Compound & Space group & Theory & Reciprocal of the direction-averaged inverse hole effective mass [m0] \\
\hline
Bi$_2$AlScO$_6$ & Cm, No. 8 & MN15-L & 2.412 \\
BeAl2SiAs4 & I-42m & rMGGAC & 0.304 \\
ordered Mg$_{0.5}$Hg$_{0.5}$Te & Cm, No. 8 & TASK & 0.337 \\
Cu2Al2Se3Te & C2 & r2SCAN & 0.406 \\